Simulation summary

ZrHfMn in Imma
functional: DFT (PBE)
electronic DOS in a window of about ±0.2 eV centered on the Fermi energy: 0.956 states/eV per atom

Cu2CdPb in Fm-3m
functional: DFT (PBEsol)
electronic DOS in a window of about ±0.2 eV centered on the Fermi energy: 0.312 states/eV per atom
Fermi velocity averaged over the Fermi surface: 11.28 10⁵ m/s
shear modulus (VRH average): 0.73 GPa
Young's modulus (Voigt–Reuss–Hill average): 2.18 GPa
C11: 82.88 GPa
C12: 80.45 GPa

Sr2CrMoO6 in Fm-3m
functional: LDA+U
remark: doubtful
electronic DOS in a window of about ±0.2 eV centered on the Fermi energy: 0.236 states/eV per atom
spin polarization ratio near the Fermi energy: -100 %
maximum local spin moment: 2.737 μB

ZrSnTe4 in P3m1
functional: rev-vdW-DF2
electronic DOS in a window of about ±0.2 eV centered on the Fermi energy: 0.425 states/eV per atom

mitrofanovite Pt3Te4 in R-3m
functional: LDA (VWN)
electronic DOS in a window of about ±0.2 eV centered on the Fermi energy: 0.335 states/eV per atom

W3GeSi5 in Cm, -1.5% uniaxial strain along [010]
functional: DFT (PBEsol)
remark: doubtful
electronic DOS in a window of about ±0.2 eV centered on the Fermi energy: 0.105 states/eV per atom

Ta4Ag in I4/mmm, on the lattice of W4Ag
functional: DFT (PBE)
electronic DOS in a window of about ±0.2 eV centered on the Fermi energy: 0.976 states/eV per atom

Au4InGe in P-6m2, on the lattice of Cu4InGe
functional: DFT (PBEsol)
electronic DOS in a window of about ±0.2 eV centered on the Fermi energy: 0.361 states/eV per atom